Simulation summary

formula  system  functional  remark  result
reaction Ru(C2H5)Cp(CO)2* → Ru(C2H5)Cp(CO)* + CO* on Ru(0001) precovered with 3.1 C2H5 per nm²  1.59 nm² cell  harmonic transition-state theory on RPBE//rev-vdW-DF2  the barrier may be too high, as the path starts above the reactants' lowest state; may be too fast, as any rise to the separated fragments isn't counted; the reactant is unbound in this method, so this means little  log10 k_fwd (s⁻¹) at 200 °C 8.6; log10 k_fwd (s⁻¹) at 300 °C 9.5; log10 k_fwd (s⁻¹) at 400 °C 10.1
surface step CH3C(O)2CHC(CH3)O* + O* → CH3C(O)2CHC(CH2)O* + OH* on the (110) face of molybdenum  -  harmonic transition-state theory on rev-vdW-DF2  this method missed its lab check on barriers; the barrier may be too low, as DFT didn't follow the whole path  log10 k_fwd (s⁻¹ per site, unit coverages) at 200 °C 0.1; log10 k_fwd (s⁻¹ per site, unit coverages) at 300 °C 2.3; log10 k_fwd (s⁻¹ per site, unit coverages) at 400 °C 3.9; base-10 logarithm of the per-site reverse rate constant in s⁻¹ at 300 °C and unit coverages 7.9